First-principles data

Formula & Case & Theory & Remark & Result \\
\hline
AlF2I* → AlFI* + F* on Al/Co-terminated CoAl(110) & - & optB88-vdW//rev-vdW-DF2 & this method puts whole depositions too far uphill; a pose with a barely broken bond is lower; a bond is so stretched that an adsorbate may be little more than its pieces & reaction energy (each species adsorbed separately) -0.19 eV \\
O2* → 2 O* on C2H5-precovered Ru(0001) (2.9 C2H5/nm²) & 1.02 nm² of surface per periodic cell & r²SCAN+rVV10//rev-vdW-DF2 & not checked against measurements; an adsorbed state may be short-lived; it may split as it lands; the search may have missed a lower arrangement of the layer & reaction energy (each species adsorbed separately) -4.08 eV \\
clean Si(001)-(2×1) & reaction SiH2(g) → SiH2* (addition to dangling bonds; the Si atom bridges the two sites) at the two atoms of one dimer (bare Si and bare Si), cell cross-section 2.36 nm² parallel to the surface & RPBE//r²SCAN+rVV10 & not checked against measurements; a structure isn't fully relaxed & reaction energy (from the separated reactants to the product) -2.97 eV \\
the reaction CH3CH2CH2* → CH3CHCH2* + H* on Si-terminated hexagonal MoSi2(10-11) & - & r²SCAN+rVV10//rev-vdW-DF2 & not checked against measurements & reaction energy (each species adsorbed separately) -0.28 eV \\
vitreous Si3N4 & reaction Si-N + HF → Si-F + H-N of one molecule with one Si-N bond, one representative bond, d(Si–N) = 1.74 Å, forming ∠Si–N–Si = 109° and 130°, attacked Si bound to 4 N, leaving N to 3 Si & r²SCAN+rVV10 & this method missed its lab check on reaction energies; a learned potential made the glass; the molecule splits at another bond first; the attacked bond doesn't fully break & reaction energy (from the free gas and the empty glass, negative if favourable) 0.18 eV \\
α-cristobalite SiO2(101) with 4.9 single silanols per nm² & reaction OH* + aniline → NHPh* + H2O, 1.63 nm² cell & rev-vdW-DF2//r²SCAN+rVV10 & not checked against measurements & reaction energy (from the separated reactants to the adsorbed products) 0.08 eV; reaction energy (from the separated reactants to the separated products) 0.67 eV; reaction energy (from the separated reactants to the separated products, with the surface annealed) 0.16 eV; desorption energy of the gaseous product 0.59 eV \\
reaction SiC* → C* + Si* on Si-terminated CoSi2(111) & - & rev-vdW-DF2 & not checked against measurements; the surface itself rearranges & reaction energy (each species adsorbed separately) 0.48 eV \\
the reaction MoOI* → MoI* + O* on Mo(110) & - & RPBE//rev-vdW-DF2 & this method puts whole depositions too far uphill & reaction energy (each species adsorbed separately) -0.17 eV \\
vitreous Zn2SiO4 & reaction Zn-O + H2O → Zn-OH + H-O of one molecule with one Zn-O bond, averaged over 3 representative bonds & rev-vdW-DF2 on r²SCAN+rVV10 geometries & the same calculation in r2SCAN+rVV10 missed its lab check on reaction energies; a learned potential made the glass; the search is unsure in glasses with a metal; many such bonds gave no path; at some sites the attacked bond doesn't fully break; at some sites it includes a lasting rearrangement of the glass & reaction energy (from the free gas and the empty glass, negative if favourable) 0.51 eV \\
amorphous Si2N2O with surface coverages of 1.7 nm⁻² for NH2, 3.4 nm⁻² for OH and 3.4 nm⁻² for NH & reaction O-H* + Ge2H6 → O-GeH3* + GeH4, cell footprint 1.18 nm² & HSE06-D3(BJ)//r²SCAN+rVV10 & not checked against measurements; its edge-sharing tetrahedra may be unusually reactive; one patch of a glass that a learned potential made; the slab has a lower form & reaction energy (from the separated reactants to the adsorbed products) -0.38 eV; reaction energy (from the separated reactants to the separated products) -0.04 eV; desorption energy of the gaseous product 0.34 eV \\
step in which adsorbed TaI5 and adsorbed AlCl2 react to give adsorbed TaI4 and adsorbed AlCl2I on Al-terminated Al3Ta(110) & - & optB88-vdW//rev-vdW-DF2 & this method puts whole depositions too far uphill & reaction energy (each species adsorbed separately) -1.67 eV \\
Al(CH3)3F* ⟶ Al(CH3)3* + F* at the Al-terminated (110) facet of γ-phase TiAl & - & r²SCAN+rVV10//rev-vdW-DF2 & this method puts whole depositions too far uphill; the slab's lower magnetic state isn't used & reaction energy (each species adsorbed separately) 0.03 eV \\
wurtzite CoO(0001) with 5.7 bridging OH per nm² (a model of cobalt's native oxide) & reaction O-H* + HfCl4 → O-HfCl3* + HCl at a full inhibitor layer of acetylacetone (enol) (bound by Hacac + OH* → C5H7O2* + H2O; 2.8 per nm²), 1.40 nm² cell & rev-vdW-DF2//r²SCAN+rVV10 & not checked against measurements; this method nearly closes the oxide's gap & reaction energy (from the separated reactants to the separated products) -0.94 eV \\
a-SiN:H ([H] = 20 at.%, cell composition Si44N62H26) & reaction Si-N + HBr → Si-Br + H-N of one molecule with one Si-N bond, one representative bond, d(Si–N) = 1.74 Å, forming ∠Si–N–Si = 116° and 126°, attacked Si bound to 4 N, leaving N to 3 Si & r²SCAN+rVV10 & this method missed its lab check on reaction energies; the glass is a bond-switching model; the molecule splits at another bond first & reaction energy (from the free gas and the empty glass, negative if favourable) 1.17 eV \\
cyclo[CH2CHCHCHCHCH]* → C6H6* + H* on Ir(211) & - & RPBE//rev-vdW-DF2 & not checked against measurements & reaction energy (each species adsorbed separately) -0.36 eV \\
CH3OH* → CH3O* + H* on Rh(111) & - & optB88-vdW//rev-vdW-DF2 & not checked against measurements & reaction energy (each species adsorbed separately) -0.15 eV \\